- PtGeSb (No. 14): r²SCAN interband ε2 (0.5 eV) 3.2, interband ε2 (0.75 eV) 14, interband ε2 (1 eV) 23, interband ε2 (1.25 eV) 22, interband ε2 (1.5 eV) 21, interband ε2 (2 eV) 20